Calculated properties

NaBa4B3N6 [Im-3m]; DFT (r2SCAN); strongest infrared line 1655 cm-1; strongest infrared line's intensity 6246 km/mol; total infrared intensity 11284 km/mol; highest polar longitudinal frequency 1687 cm-1
Al1 Cu1 F6 K1 [Pnma]; r2SCAN and HSE06; strongest infrared line 597 cm-1; strongest infrared line's intensity 365 km/mol; total infrared intensity 2365 km/mol; highest polar longitudinal frequency 715 cm-1
Au1 O6 V2 [P1̄]; r2SCAN+U and HSE06; strongest infrared line 481 cm-1; strongest infrared line's intensity 2959 km/mol; total infrared intensity 10683 km/mol; highest polar longitudinal frequency 952 cm-1
In2TeSe4 [I4/m]; r2SCAN+rVV10 and r2SCAN; strongest infrared line 113 cm-1; strongest infrared line's intensity 1121 km/mol; total infrared intensity 1898 km/mol; highest polar longitudinal frequency 224 cm-1
Fe4 Mn1 O8 Zn1 [F4̄3m]; r2SCAN+U and HSE06; strongest infrared line 312 cm-1; strongest infrared line's intensity 7154 km/mol; total infrared intensity 10988 km/mol; highest polar longitudinal frequency 629 cm-1
O9 P2 V1 Zn2 [I4cm]; r2SCAN+U and HSE06; strongest infrared line 935 cm-1; strongest infrared line's intensity 3220 km/mol; total infrared intensity 9518 km/mol; highest polar longitudinal frequency 1292 cm-1
SrCaF4 [R-3m]; DFT (r2SCAN); strongest infrared line 216 cm-1; strongest infrared line's intensity 760 km/mol; total infrared intensity 1460 km/mol; highest polar longitudinal frequency 443 cm-1
Hf2O(AsO4)2 [C2/m]; DFT (r2SCAN); strongest infrared line 836 cm-1; strongest infrared line's intensity 1547 km/mol; total infrared intensity 11607 km/mol; highest polar longitudinal frequency 1023 cm-1
Ca3In2As4 [Pnnm]; r2SCAN+rVV10 and r2SCAN; strongest infrared line 192 cm-1; strongest infrared line's intensity 611 km/mol; total infrared intensity 3114 km/mol; highest polar longitudinal frequency 260 cm-1
Au3 Sb4 Tm3 [I4̄3d]; DFT (r2SCAN); strongest infrared line 104 cm-1; strongest infrared line's intensity 382 km/mol; total infrared intensity 1025 km/mol; highest polar longitudinal frequency 171 cm-1
Ge2 S1 Te1 [P2₁/m]; DFT (r2SCAN); strongest infrared line 110 cm-1; strongest infrared line's intensity 1202 km/mol; total infrared intensity 3163 km/mol; highest polar longitudinal frequency 301 cm-1
Ca1 F6 Pt1 [R3̄]; DFT (r2SCAN); strongest infrared line 561 cm-1; strongest infrared line's intensity 876 km/mol; total infrared intensity 1997 km/mol; highest polar longitudinal frequency 648 cm-1